evGW@r²SCAN predicts that In2Al3PAs4 [Imm2] (+3% biaxial strain in the (001) plane, other dimensions held) has a calculated band-gap energy of 1.61 eV.

PBEsol predicts that MoSi2-type Ti2Pd [I4/mmm] (+1.5% uniaxial strain along [001]) has a calculated band-gap energy of 0.00 eV.

PBEsol predicts that Mo8Nb2Ta [No. 12] (-1% (001) biaxial strain) has a calculated band-gap energy of 0.00 eV.

HSE06 predicts that Ti2CuSb3 [No. 115] (sheared by +5.4% between the [100] and [001] axes) has a calculated band-gap energy of 0.00 eV.

HSE06 gives Zr3TiNb2Ge4 [Amm2] a calculated band-gap energy of 0.00 eV.

evGW0@r²SCAN gives In2Al4As5P [P3m1] (on the lattice of Ga2Al4As5P) a calculated band-gap energy of 1.66 eV.

M06-HF gives ScSCl [R3m] a calculated band-gap energy of 9.25 eV.

PBEsol+SOC gives InGeP [R3m] a calculated band-gap energy of 0.00 eV.